DFT results

At the rev-vdW-DF2 level, CHCHCCH/MoSi2(110) (tetragonal phase, Mo/Si-terminated) shows a q_ads (Bader) of -2.57 e, an adsorption-induced work function change at a coverage of one adsorbate per 1.25 nm² of -0.18 eV and a harmonic ν_max of the adsorbate of 3032 cm^-1.
At the r2SCAN+rVV10 level, SiF4 adsorption on OH- and H-covered Si(100)-2×1, one OH and one H per dimer, all OH on the same side of the row (coverage 0.85 per nm², intact) shows an adsorbate net charge from Bader analysis of -0.05 e and a ΔE_vac on adsorption of 0.14 eV.
According to rev-vdW-DF2, CO on I/Ru(0001) at an I precoverage of 4.9 atoms/nm² (1.02 nm² cell) has a q_ads (Bader) of -0.29 e, an adsorbate-induced work function change of 0.19 eV and a harmonic ν_max of the adsorbate of 1907 cm^-1.
According to rev-vdW-DF2, F* on Ir(211) with 5.5 pre-adsorbed F* per nm² (1.09 nm² cell) has a q_ads (Bader) of -0.48 e, an adsorbate-induced work function change of 0.20 eV and a harmonic ν_max of the adsorbate of 580 cm^-1.
According to rev-vdW-DF2, CH3CH2I adsorbed on Mo(110) precovered with 2.9 (CH3)3CN per nm² (1.75 nm² cell) has a q_ads (Bader) of -0.23 e, an adsorbate-induced work function change of -0.19 eV and a harmonic ν_max of the adsorbate of 3091 cm^-1.
At the r2SCAN+rVV10 level, MoO2Cl2 adsorbed on chlorinated monoclinic HfO2(-111), with 2.3 terminal Cl and 6.9 bridging Cl per nm² (coverage 0.76 per nm², intact) shows an adsorbate net charge from Bader analysis of -0.01 e and a ΔE_vac on adsorption of 0.08 eV.
According to r2SCAN+rVV10, acetic acid adsorbed on α-cristobalite SiO2(101) with 4.9 Si-CH3 per nm² (coverage 0.61 per nm², intact) has an adsorbate net charge from Bader analysis of -0.03 e and a ΔE_vac on adsorption of -0.05 eV.
According to rev-vdW-DF2, CH3CH2CH2CH2 adsorbed on Si-terminated ZrSi2(021) (axes c < a < b) has a q_ads (Bader) of -0.68 e, an adsorption-induced work function change at a coverage of one adsorbate per 0.92 nm² of -0.57 eV and a harmonic ν_max of the adsorbate of 3002 cm^-1.
According to rev-vdW-DF2, PH(ads) on Pt(111) has a q_ads (Bader) of 0.50 e, an adsorption-induced work function change at a coverage of one adsorbate per 1.29 nm² of -0.37 eV and a harmonic ν_max of the adsorbate of 2283 cm^-1.
At the r2SCAN+rVV10 level, NF3 adsorbate on the clean (110) face of rutile-structured TiO2 (coverage 0.87 per nm², intact) shows an adsorbate net charge from Bader analysis of 0.01 e and a ΔE_vac on adsorption of -0.22 eV.
According to r2SCAN+rVV10, H2 on unpassivated, bare Rh(111) (coverage 1.01 per nm², intact) (remark: partly dissociated, with a bond stretched by over 18%; at best metastable, as a reacted form is lower in r2SCAN+rVV10) has an adsorbate net charge from Bader analysis of 0.01 e and a work function shift upon adsorption of -0.18 eV.
At the r2SCAN+rVV10 level, SiMe3(NEt2) adsorbed on bare Cu(111) (coverage 1.14 per nm², intact) shows an adsorbate net charge from Bader analysis of -0.01 e and a work function shift upon adsorption of -0.81 eV.
According to r2SCAN+rVV10, Cr(CO)6 adsorbed on TiN(111) terminated by a NH monolayer that continues the N sublattice (coverage 1.08 per nm², intact) (remark: an idealized termination) has an adsorbate net charge from Bader analysis of -0.06 e and a work function shift upon adsorption of 0.20 eV.
According to rev-vdW-DF2, Ta((CH3)3CN)(CH3NCH2)(N(CH3)2)2 adsorbed on N-terminated ε-TaN(10-11) has a q_ads (Bader) of -0.44 e, an adsorption-induced work function change at a coverage of one adsorbate per 1.96 nm² of -0.92 eV and a harmonic ν_max of the adsorbate of 3037 cm^-1.
At the r2SCAN+rVV10 level, SiMe2(NMe2)2 adsorbed on a free monolayer of MoS2 (coverage 0.72 per nm², intact) shows an adsorbate net charge from Bader analysis of 0.02 e and a ΔE_vac on adsorption of -0.24 eV.
At the r2SCAN+rVV10 level, WOCl4 bound to hydroxylated monoclinic ZrO2(-111), areal density of bridging OH 4.5/nm² (coverage 0.75 per nm², intact) (remark: a bond of the surface opens) shows an adsorbate net charge from Bader analysis of -0.36 e and a ΔE_vac on adsorption of 1.18 eV.
At the rev-vdW-DF2 level, adsorbed SiH2I on Si-terminated C54-TiSi2(111) shows a q_ads (Bader) of -0.33 e, an adsorption-induced work function change at a coverage of one adsorbate per 1.36 nm² of 0.23 eV and a harmonic ν_max of the adsorbate of 2086 cm^-1.
According to rev-vdW-DF2, WO2(CH3)Cl(ads) on W(110) (remark: some starts fell apart, so it may be short-lived) has a q_ads (Bader) of -1.41 e, an adsorption-induced work function change at a coverage of one adsorbate per 1.14 nm² of 0.04 eV and a harmonic ν_max of the adsorbate of 3022 cm^-1.
At the r2SCAN+rVV10 level, TiF4 adsorbed on β-Si3N4(0001) with 6.0 NH2 and 6.0 NH per nm² (coverage 0.67 per nm², intact) shows an adsorbate net charge from Bader analysis of -0.23 e and a ΔE_vac on adsorption of 1.00 eV.
According to rev-vdW-DF2, adsorbed SiCl3 on Si-terminated Mo5Si3(110) (remark: some starts fell apart, so it may be short-lived) has a q_ads (Bader) of -0.41 e, an adsorption-induced work function change at a coverage of one adsorbate per 1.01 nm² of 0.39 eV and a harmonic ν_max of the adsorbate of 485 cm^-1.
At the rev-vdW-DF2 level, adsorbed AlCl4 on Al-terminated Al3Ta(110) shows a q_ads (Bader) of -1.87 e, an adsorption-induced work function change at a coverage of one adsorbate per 1.4 nm² of 0.57 eV and a harmonic ν_max of the adsorbate of 306 cm^-1.
At the r2SCAN+rVV10 level, SiH3Cl on fluorinated α-Al2O3(0001) with 15.3 bridging F/nm² (coverage 0.73 per nm², intact) shows an adsorbate net charge from Bader analysis of 0.02 e and a ΔE_vac on adsorption of -0.03 eV.
At the r2SCAN+rVV10 level, SiH4 adsorbed on hydroxylated tetragonal SrTiO3(001), SrO-ended, with 3.3 OH that bridge two Sr and 3.3 lattice OH per nm² (coverage 0.83 per nm², intact) (remark: the real surface's reconstruction is left out; the surface is metastable, as it has a lower form) shows an adsorbate net charge from Bader analysis of 0.03 e and a ΔE_vac on adsorption of 0.88 eV.
According to rev-vdW-DF2, atomic P on the mixed Co/Si-terminated CoSi2(110) surface has a q_ads (Bader) of -0.78 e, an adsorption-induced work function change at a coverage of one adsorbate per 1.21 nm² of -0.02 eV and a harmonic ν_max of the adsorbate of 344 cm^-1.